{"formula": "CdSnO3", "sg": "Cmcm, #63", "xc": "N12", "mean electron effective mass [electron masses]": 0.16}